Simulation summary

With optB88-vdW, we obtain for a neutral Pt-on-La antisite (14-fold site) in La3Pt2 in R-3 (30-atom cell) a DOS within ~0.4 eV of E$_F$ of 0.841 states/eV per atom. With HSE06, we obtain for Al substituting for Sn (next to 6 Se) in Sn2Ge3SSe4 in Cm (1 in 6) a theoretical largest spacing between adjacent energy levels near the Fermi level of 0.284 eV and a theoretical energy of the lowest unoccupied state relative to the highest occupied state of 0.000 eV. Calculations on a (100)-oriented slab of tin arsenide (approximately 8 Å thick) with HSE06 yield an E$_{vac}$ − E$_F$ of 4.60 eV. With HSE03, we obtain for a monoclinic indium niobate(010) slab (11.6 Å thick film) a CBM depth below vacuum of 3.27 eV. Calculations on a (10$\bar{1}$0)-oriented slab of Nb$_2$Co$_3$Sn (≈9-Å-thick layer, indices in the ordered crystal's lattice basis) with HSE06 yield a DOS within ~0.2 eV of E$_F$ of 0.582 states/eV per atom. With PBEsol, we obtain for a $\mathrm{V_{Sn}}$[0] center in a sheet of SnTeS$_4$ (36-atom simulation cell) an E$_{vac}$ − E$_F$ of 6.15 eV. Calculations on a $\mathrm{V_{Pt}}$[0] center in PtAl$_4$Si in P4/mmm, no. 123 (24-atom simulation cell) with optB88-vdW yield a DOS within ~0.4 eV of E$_F$ of 0.355 states/eV per atom. With r2SCAN, we obtain for Pb$_4$SnSe$_2$Te$_3$ in Imm2, no. 44 a heat of formation of -0.51 eV per atom. Calculations on a $\mathrm{Hf_{Cr}}$ center in TiCr$_2$ in Fd$\bar{3}$m, no. 227 (1-in-16 replacement) with r2SCAN yield a substitutional energy of 1.49 eV. With PBEsol, we obtain for Si substituting for In in InGaSb2 in I-42d (1 in 8) a theoretical energy of the lowest unoccupied state relative to the highest occupied state of 0.000 eV. With MACE-MPA-0 (machine-learned potential), we obtain for KInCl3 in R-3 an incompressibility of 16 GPa. With PBEsol+DMFT, we obtain for NiO2 in P63mc a max. long-lived d moment (PM state) of 0.024 μ_B and a largest equal-time local magnetic moment of any d shell of 1.190 μ_B. With r2SCAN, we obtain for a Zr$_5$Ru(110) slab in P4/mmm, no. 123 (4.6 Å thick film) a γ$_{surf}$ of 1.53 J/m^2. With EAM (force field), we obtain for Ag7Cu2 in P-1 a V/N of 16.2 Å^3/atom. With r²SCAN+SOC, we obtain for a SrLa$_5$In$_6$(100) slab in Immm, no. 71 (8.3 Å thick film) an E$_{vac}$ − E$_F$ of 3.36 eV. Calculations on a $\mathrm{Li_{i}}$[0] center in ordered PtS$_{0.25}$Se$_{1.75}$ in P3m1, no. 156 (36-atom supercell, referenced to the pure elements) with r²SCAN+D3(BJ)-ATM yield an energy of formation of -1.12 eV. Calculations on a Ti$_2$ZnN MAX phase(10$\bar{1}$0) slab (10.3 Å thick film) with PBEsol yield a DOS within ~0.2 eV of E$_F$ of 0.675 states/eV per atom. With r2SCAN, we obtain for the (010) surface of LaInO3 in P21/m (6.1 Å film) a γ$_{surf}$ of 0.99 J/m^2. With SevenNet-0 (machine-learned potential), we obtain for the (100) surface of Ag5SF4 in I4/m (7.8 Å film) a γ$_{surf}$ of 0.28 J/m^2. Calculations on a $\mathrm{Zr_{Ti}}$ center in TiW$_7$ in Im$\bar{3}$m, no. 229 (1-in-4 replacement) with HSE06 yield a DOS within ~0.4 eV of E$_F$ of 0.357 states/eV per atom. With SG4, we obtain for SnPbSi$_4$CGe$_5$ in R3, no. 146 (remark: doubtful: it includes the strain energy of another functional's geometry) a heat of formation of 0.29 eV per atom. With PBEsol, we obtain for a (100)-oriented slab of ordered Cd$_{0.6}$Zn$_{0.4}$S (slab thickness ca. 8 Å, Miller indices {110} referred to the underlying cubic lattice) a CBM depth below vacuum of 4.11 eV. With r2SCAN, we obtain for Ba$_3$Ni$_2$RuIr$_3$As$_6$ in F222, no. 22 a heat of formation of -0.75 eV per atom. With r²SCAN+rVV10, we obtain for NbIrCo in P6$_3$/mmc, no. 194 a DOS within ~0.2 eV of E$_F$ of 0.744 states/eV per atom.